DFT results

Within r2SCAN, rhombohedral CuSiTe3 (R-3) is found to have a density of electronic states g(E) within roughly 0.4 eV on either side of the Fermi level of 0.640 states/eV per atom.